compound; symmetry; case; functional; remark; result
TaSi3C4; R3m; -; hybrid DFT (HSE06); -; density of states within about 0.2 eV of the Fermi level 0.259 states/eV per atom
Sr2AgMg; Amm2; -; SevenNet-l3i5 (machine-learned potential); -; formation energy -0.17 eV per atom
AuCu₂PS₄; I4̄2m; -; PET-OMAD-S+D3(BJ) (machine-learned potential); without LO-TO splitting; highest zone-center phonon frequency 485 cm⁻¹
V₂Al₃Zn₃; C222; -; hybrid DFT (HSE06); doubtful; volume 14.8 Å³ per atom
ZnHfO₃; R3̄; -; hybrid DFT (HSE06); -; theoretical band gap 5.74 eV
MgAl₂Te₄; R3̄m; -; rev-vdW-DF2; -; "hole mass (harmonic mean over directions) 1.005 m_e; shear modulus (Hill average) 14.72 GPa; Young's modulus (Hill average) 37.50 GPa; elastic constant C11 63.20 GPa; elastic constant C12 24.92 GPa"
MoNbO₄; P4̄2₁m; -; DFT (PBEsol); without LO-TO splitting; highest zone-center phonon frequency 725 cm⁻¹
Cd₂Sn₂PAs₃; C2; -; hybrid DFT (HSE06); -; volume 27.5 Å³ per atom
Ga₂Al₂PSb₃; Fmm2; -; DFT (r2SCAN); doubtful; static dielectric constant 13.2
TaB3; C2/m; on the lattice of VB3; DFT (r2SCAN); -; density of states within about 0.2 eV of the Fermi level 0.085 states/eV per atom
Hf₂Ti₂N₃; I4/mmm; -; MACE-MPA-0 (machine-learned potential); -; volume 12.2 Å³ per atom
Ti₂AgNiAl₂; P6̄m2; -; DFT-LDA; -; density of states within about 0.2 eV of the Fermi level 0.950 states/eV per atom